Calculated properties

r²SCAN+rVV10 gives ScTaS₄ (space group #13) (treated as non-magnetic) a volume per atom of 21.3 Å^3/atom.
r²SCAN+U predicts that Ni₂InAlO₅ (space group #11) has a volume per atom of 10.6 Å^3/atom.